Compound; Space group; Case; Method; Remark; Result; measured
Sc₃CoAl₃Sn₂; P31m; neutral tin on the scandium site (Sn_Sc), 27-atom cell; r²SCAN+rVV10; -; density of states within about 0.4 eV of the Fermi level 0.405 states/eV per atom; -
X1-gadolinium orthosilicate; -; arsenic substituting for silicon (As_Si), 1 in 4; DFT-HSE06; -; "calculated widest gap near the Fermi level 2.426 eV; calculated gap between filled and empty levels 2.118 eV; net spin moment of the cell 57 μB; largest spin moment on one atom 6.955 μB"; undoped Gd2SiO5 (monoclinic, P21/c): band gap = 5.95 eV (single crystal)
Fe₂Pd₃Pt₃; Fmmm; -; PBEsol+SOC; not the ground state; net moment 1.05 μB/atom; -
YAlC; Cmcm; -; PET-OMAD-S (machine-learned potential); -; "shear modulus (Hill average) 72.04 GPa; Young's modulus (Hill average) 173.9 GPa; Poisson's ratio (Hill average) 0.207; longitudinal speed of sound in a polycrystal 6.625 km/s; transverse speed of sound in a polycrystal 4.025 km/s; elastic Debye temperature 526.3 K"; -
Hf6FeNi; I4/mmm; -; PET-OMat-S (machine-learned potential); -; "elastic constant C44 54.60 GPa; Poisson's ratio (Hill average) 0.313; longitudinal speed of sound in a polycrystal 3.750 km/s; transverse speed of sound in a polycrystal 1.957 km/s; elastic Debye temperature 244.9 K"; -
Y₂TiPt₃Al₄; P4̄m2; neutral aluminum monovacancy (V_Al) (site 3 of 3), 30-atom cell, from the pure elements; DFT-HSE06; doubtful: it includes the strain energy of another functional's geometry; defect formation energy 1.01 eV; -
YIn₂SnSe₄; P2/m; neutral selenium on the tin site (Se_Sn), 32-atom cell, from the pure elements; DFT-PBEsol; doubtful: the cell's symmetry or starting geometry may have kept it from a lower structure; defect formation energy 1.29 eV; -
TaMo₃Se₄Te₄; Cm; neutral molybdenum monovacancy (V_Mo) (site 1 of 3), 24-atom cell; r²SCAN+rVV10; -; "mean outward shift of the defect site's first shell of neighbours 0.016 Å; largest shift of a host atom 0.637 Å"; -
Ge; P-3m1; V substituting for Ge, 1 in 36; DFT-PBEsol; doubtful: the moment doesn't fit the electron count, so bands are partly filled on this k-mesh; calculated gap between filled and empty levels 0.000 eV; -
Ta₅Mo₄Fe; P4/mmm; neutral tantalum monovacancy (V_Ta) (site 1 of 3), 40-atom cell; SOGGA11; -; "density of states within about 0.4 eV of the Fermi level 0.776 states/eV per atom; spin polarisation near the Fermi level 6.15 %; largest spin moment on one atom 0.737 μB"; -
Rb (elemental rubidium); I4/mmm; (001) slab, 10.7 Å film; DFT-r2SCAN; doubtful; density of states within about 0.2 eV of the Fermi level 1.102 states/eV per atom; -
TiMo2Si3Ge3; C2; -; PET-OMat-S (machine-learned potential); -; bulk modulus 166 GPa; -